First-principles data

- wurtzite AlN in P6₃mc, no. 186, defect pair of Ga on the Al site and a missing N atom, total spin moment of 1 μB in the +2 charge state and 0 μB in the +1 charge state: DD-r2SCAN (remark: such values missed their lab check) vertical emission energy if radiative (electron capture at charge +2) 3.98 eV, vertical photoionization energy (electron release from charge +1) 6.35 eV, vertical emission energy if radiative (hole capture at charge +1) 0.30 eV, vertical photoionization energy (hole release from charge +2) 2.67 eV
- m-HfO₂, defect pair of Ba on the Hf site and H in an interstitial position, total spin moment of 1 μB in the -2 charge state and 0 μB in the -3 charge state: DD-r2SCAN (remark: one charge is never the lowest (negative U); the host also self-traps holes; such values missed their lab check) vertical emission energy if radiative (hole capture at charge -3) 1.44 eV, vertical photoionization energy (hole release from charge -2) 5.05 eV
- diamond cubic Si in Fd3̄m, no. 227, C in an interstitial position, total spin moment of 0 μB in the 0 charge state and 1 μB in the -1 charge state: DD-r2SCAN (remark: such values missed their lab check) vertical emission energy if radiative (electron capture at charge 0) 0.14 eV, vertical photoionization energy (electron release from charge -1) 0.37 eV, vertical emission energy if radiative (hole capture at charge -1) 0.78 eV, vertical photoionization energy (hole release from charge 0) 1.01 eV
- beta-Si₃N₄, defect pair of a missing Si atom and H in an interstitial position, total spin moment of 1 μB in the 0 charge state and 0 μB in the -1 charge state: HISS (remark: such values missed their lab check) vertical emission energy if radiative (electron capture at charge 0) 3.98 eV, vertical photoionization energy (electron release from charge -1) 5.94 eV, vertical emission energy if radiative (hole capture at charge -1) 0.68 eV, vertical photoionization energy (hole release from charge 0) 2.64 eV
- corundum (Al₂O₃), defect pair of Si on the Al site and H in an interstitial position, total spin moment of 1 μB in the +1 charge state and 0 μB in the 0 charge state, with a metastable structure in the +1 charge state: HSE (remark: one charge is never the lowest (negative U); such energies were too low in their lab check) vertical emission energy if radiative (electron capture at charge +1) 1.24 eV, vertical photoionization energy (electron release from charge 0) 6.25 eV, vertical emission energy if radiative (hole capture at charge 0) 1.86 eV, vertical photoionization energy (hole release from charge +1) 6.88 eV
- monoclinic ZrO₂, Pd on the Zr site, total spin moment of 1 μB in the -1 charge state and 0 μB in the -2 charge state, with a metastable structure in the -1 charge state: HISS (remark: the host also self-traps holes; such values missed their lab check) vertical emission energy if radiative (hole capture at charge -2) 1.32 eV, vertical photoionization energy (hole release from charge -1) 3.83 eV
- rutile SnO2 in P42/mnm, In on Sn's site, net spin 2 μB at charge +1 and 1 μB at charge 0: HSE (remark: such energies were too low in their lab check) vertical emission energy if radiative (electron capture at charge +1) 1.29 eV, vertical photoionization energy (hole release from charge +1) 1.57 eV
- ordered Hf₀.₅Zr₀.₅O₂ in Pc, no. 7, oxygen divacancy, two O sites: 2 Hf + 1 Zr at d̄ = 2.11 Å, and 2 Hf + 2 Zr at d̄ = 2.19 Å, M = 0 μB (q = -2), 1 μB (q = -3): HISS (remark: one charge is never the lowest (negative U); the host also self-traps holes; such values missed their lab check) vertical emission energy if radiative (hole capture at charge -3) 5.18 eV
- 4H-SiC, defect pair of Cl on the C site and a C interstitial, C(h) site, total magnetization 0 μ_B (q = +1) and 1 μ_B (q = 0), metastable structure at q = +1: HISS (remark: it has rearranged away from the named sites; such values missed their lab check) vertical emission energy if radiative (electron capture at charge +1) 0.41 eV, vertical photoionization energy (electron release from charge 0) 1.54 eV, vertical emission energy if radiative (hole capture at charge 0) 2.14 eV, vertical photoionization energy (hole release from charge +1) 3.27 eV